- freestanding (001)-oriented HfO2 thin film 3 cation layers thick, cut from the ferroelectric orthorhombic Pca2_1 phase, polarization along c, 1 F⁻ adsorbed on the positive surface and 1 O replaced by F on the negative surface per 26 Å² cell: r²SCAN on r²SCAN+rVV10 geometries (remark: not checked against measurements) surface formation energy (mean of both faces, relative to the crystal and free HF and H2O at 0 K) 1.14 J/m2, ΔE vs. bulk m-phase (P21/c) and free HF and H2O at 0 K 682.2 meV per cation, bulk energy difference ΔE, parent phase minus monoclinic (P21/c) phase 61.7 meV per cation, reaction energy per pair of surface charges added to the bare film, consuming HF and releasing H2O (negative = favorable) -4.249 eV, vacuum level offset ΔE_vac (positive polar face minus negative polar face) -1.37 eV
- freestanding Hf0.5Zr0.5O2 membrane with (110) faces and 3 cation layers, derived from the monoclinic P21/c polymorph, layered order with Hf and Zr each on every other plane, no surface passivation: r²SCAN+rVV10 (remark: not checked against measurements; it may have no barrier to the lower form; only metastable) surface formation energy (mean of both faces) 2.13 J/m2, total energy relative to the bulk m-phase (P21/c) 1689.7 meV per cation, E_rel with respect to the lowest minimum located for this film 76 meV per cation, absolute vacuum-level difference between the two surfaces 0.04 eV
- a free-standing (100) film of 6 cation layers cut from polar orthorhombic (Pca21) ZrO2, polar axis c, with 1 NH3 taken up on each face per 26 Å² cell: r²SCAN on r²SCAN+rVV10 geometries (remark: not checked against measurements) surface formation energy (mean of both faces, relative to the crystal and free NH3 at 0 K) 0.85 J/m2, relative energy (references: bulk monoclinic P21/c and free NH3, 0 K) 278.2 meV per cation, bulk energy difference ΔE, parent phase minus monoclinic (P21/c) phase 50.0 meV per cation, mean NH3 uptake energy per molecule, relative to the adsorbate-free film (negative if downhill) -1.048 eV